[GFN1-xTB (tight binding)] W₃MoSe₈ (#25), +2.4% uniaxial strain along [010] (remark: doubtful): hole effective mass (harmonic mean over directions) = 1.161 mₑ
[SCAN] In6Se5S, sheet (remark: doubtful): hole effective mass (harmonic mean over directions) = 6.004 mₑ
[DFT-LDA] Mg₂NCl (magnesium nitride chloride) (#166), +3% shear strain between [11-20] and [1-100] (remark: doubtful): hole effective mass (harmonic mean over directions) = 0.661 mₑ
[DFT (PBEsol)] InAl3N4 (P3m1), -2% biaxial strain in the (0001) plane: hole effective mass (harmonic mean over directions) = 0.758 mₑ, total energy per atom referenced to zero strain = 11.51 meV per atom, mean in-plane normal stress in the tension-positive convention = -8.024 GPa
[DFT (PBEsol)] Y2O3 (Ia-3), on the lattice of In2O3: hole effective mass (harmonic mean over directions) = 2.239 mₑ
[LDA+U] HfSn₂GeO₈ (#10): hole effective mass (harmonic mean over directions) = 1.703 mₑ
[DFT (PBE)] HfZrSi₂O₈ (#82), +1% uniaxial strain along [001]: hole effective mass (harmonic mean over directions) = 1.506 mₑ
[PBE+D3(BJ)] Hf2TiS6 (C2/m): hole effective mass (harmonic mean over directions) = 0.546 mₑ
[DFT (PBEsol)] cubic perovskite cesium strontium trifluoride (remark: doubtful): hole effective mass (harmonic mean over directions) = 1.531 mₑ
[DFT (PBE)] Cd₄SSe₂Te (#6), +1.5% uniaxial strain along [010]: hole effective mass (harmonic mean over directions) = 0.149 mₑ, total energy per atom referenced to zero strain = 0.735 meV per atom, σ (uniaxial, tension positive) = 0.598 GPa
[PBE+D3(BJ)] GaAlP₂ (#156): hole effective mass (harmonic mean over directions) = 0.330 mₑ
[PBEsol+D3] InGaAlAs₃ (#8), -0.5% uniaxial strain along [001]: hole effective mass (harmonic mean over directions) = 0.114 mₑ
[DFT (PBEsol)] LiO₃Cl (#11) (remark: doubtful): hole effective mass (harmonic mean over directions) = 2.862 mₑ
[DFT (PBEsol)] MgSc₂O₄ (#139): hole effective mass (harmonic mean over directions) = 1.054 mₑ
[DFT (PBEsol)] AsCl₃ (arsenous chloride), nanosheet: hole effective mass (harmonic mean over directions) = 2.722 mₑ
[DFT (PBE)] Al₃AsSb₂ (#115), +1.5% uniaxial strain along [001]: hole effective mass (harmonic mean over directions) = 0.166 mₑ, total energy per atom referenced to zero strain = 1.131 meV per atom, σ (uniaxial, tension positive) = 0.894 GPa
[DFT (PBEsol)] Zn₃SSe₂ (#36): hole effective mass (harmonic mean over directions) = 0.323 mₑ
[DFT (PBEsol)] Cu2InAlO4 (C2/m), +0.5% biaxial strain in the (010) plane (remark: doubtful): hole effective mass (harmonic mean over directions) = 3.284 mₑ
[DFT (PBE)] YSc₂InN₄ (#139) (remark: doubtful): hole effective mass (harmonic mean over directions) = 0.427 mₑ
[r2SCAN meta-GGA] MgZn₄O₅ (#44) (remark: doubtful): hole effective mass (harmonic mean over directions) = 0.706 mₑ
[r2SCAN meta-GGA] Sc2InGaO6 (R3), +1.5% biaxial strain in the (0001) plane, other dimensions held (remark: doubtful): hole effective mass (harmonic mean over directions) = 2.427 mₑ
[SCAN] In₂SeS, nanosheet: hole effective mass (harmonic mean over directions) = 4.517 mₑ
[WC] NaTlZn₂F₆ (#25) (remark: doubtful): hole effective mass (harmonic mean over directions) = 1.508 mₑ
[DFT-LDA] Na₄SnS₄ (sodium orthothiostannate) (#114), -2% uniaxial strain along [110]: hole effective mass (harmonic mean over directions) = 0.889 mₑ, total energy per atom referenced to zero strain = 1.041 meV per atom, σ (uniaxial, tension positive) = -0.825 GPa
[GLLB-SC] CaZn₂P₂ (#164), -0.75% biaxial strain in the (11-20) plane: hole effective mass (harmonic mean over directions) = 0.258 mₑ
[DFT (PBE)] rutile titania, at 4.5 GPa: hole effective mass (harmonic mean over directions) = 2.775 mₑ [lab value: TiO2 (anatase, I41/amd) at ambient pressure: hole mass = 0.8 m_e (298 K)]
[rSCAN] TlGaSeTe (#5): hole effective mass (harmonic mean over directions) = 0.627 mₑ
[DFT (PBE)] SrSnTi₂O₆ (#123), at 2 GPa (remark: doubtful): hole effective mass (harmonic mean over directions) = 0.831 mₑ
[revTPSS] rutile SnO2 (P42/mnm): hole effective mass (harmonic mean over directions) = 1.382 mₑ
[r2SCAN meta-GGA] LaBiAl₂O₆ (#121), -1% uniaxial strain along [001] (remark: doubtful): hole effective mass (harmonic mean over directions) = 1.352 mₑ
[DFT (PBEsol)] FeTaO₄ (iron orthotantalate) (#22) (remark: doubtful): hole effective mass (harmonic mean over directions) = 1.368 mₑ
[GFN1-xTB (tight binding)] SnSi₄Ge₅ (#119) (remark: doubtful: the gap is so narrow that the bands may be inverted): hole effective mass (harmonic mean over directions) = 0.146 mₑ